First-principles data

Q: What does rev-vdW-DF2 give for Mo(CH3C(CH2)(CH3)N)((CH3)3CN) adsorbed on Si-terminated tetragonal MoSi2(112)?
A: The shortest interfacial Mo–Si bond, adsorbate Mo to surface Si is 2.56 angstrom, the nearest-neighbour distance from adsorbate Mo to surface Mo is 3.25 angstrom, the shortest interfacial C–Si bond, adsorbate C to surface Si is 1.92 angstrom, the shortest interfacial N–Si bond, adsorbate N to surface Si is 1.78 angstrom, the largest C-C bond length inside the adsorbate is 1.56 angstrom and the longest Mo–N bond in the adsorbed species is 2.01 angstrom.

Task: estimate the rev-vdW-DF2 result for MoO2 on the (321) surface of molybdenum precovered with 16.2 silicon atoms per nm² (1.11 nm² cell) (remark: the surface itself rearranges).
Answer: shortest interfacial Mo–Si bond, adsorbate Mo to surface Si 2.35 angstrom, nearest-neighbour distance from adsorbate Mo to surface Mo 3.40 angstrom, shortest interfacial O–Si bond, adsorbate O to surface Si 1.72 angstrom and longest Mo–O bond in the adsorbed species 2.32 angstrom

Task: estimate the rev-vdW-DF2 result for MoHCp adsorbed on Si-terminated Mo3Si(110).
Answer: shortest interfacial Mo–Si bond, adsorbate Mo to surface Si 2.50 angstrom, nearest-neighbour distance from adsorbate Mo to surface Mo 2.72 angstrom, shortest interfacial H–Mo bond, adsorbate H to surface Mo 1.91 angstrom, longest Mo–C bond in the adsorbed species 2.36 angstrom, largest C-C bond length inside the adsorbate 1.44 angstrom and adsorbate Mo–H bond length 1.81 angstrom

Q: What does rev-vdW-DF2 give for adsorbed MoI2 on Si-terminated Mo5Si3(110)?
A: The shortest interfacial Mo–Si bond, adsorbate Mo to surface Si is 2.38 angstrom, the nearest-neighbour distance from adsorbate Mo to surface Mo is 2.83 angstrom, the shortest interfacial I–Mo bond, adsorbate I to surface Mo is 2.81 angstrom and the adsorbate Mo–I bond length is 2.83 angstrom.

Task: estimate the r²SCAN+rVV10 result for MoCl5/NiSi(010), clean surface, Pnma setting (b shortest) (coverage 0.89 per nm², intact) (remark: partly dissociated, with a bond stretched by over 18%; the thin slab distorts; the surface is metastable, as it has a lower form; at best metastable, as a reacted form is lower in r2SCAN+rVV10).
Answer: closest bonding distance of adsorbate Mo to surface Si 2.54 angstrom, closest bonding distance of adsorbate Cl to surface Ni 2.25 angstrom, closest bonding distance of adsorbate Cl to surface Si 2.21 angstrom and largest change in Mo–Cl bond distance upon adsorption 0.429 angstrom

Q: What does vdW-DF2 give for MoCl5 adsorbed on bare CoSi2(111), ending in a Si-Co-Si trilayer (coverage 0.91 per nm², intact) (remark: at best metastable, as a reacted form is lower in r2SCAN+rVV10)?
A: The closest bonding distance of adsorbate Mo to surface Si is 2.55 angstrom.